According to DFT-PBE, tetragonal Hf1 S8 Sn1 Zr2 in I-4 (remark: doubtful: it includes the strain energy of another functional's geometry) has an E_form of -1.1 eV per atom. According to DFT (r2SCAN), rhombohedral Au1 O6 Sb1 Zn3 in R-3c (remark: doubtful: it includes the strain energy of another functional's geometry) has an E_form of -1.1 eV per atom. At the SevenNet-0 (machine-learned potential) level, hexagonal Ag1 F2 Li1 in P6₃/mmc shows an E_form of -1.9 eV per atom. According to PBE+D3(BJ), rhombohedral Al3 Ga1 O6 in R-3 (50% unlike-species pairs, R-3 ordering) (remark: doubtful: it includes the strain energy of another functional's geometry) has an E_form of -2.7 eV per atom.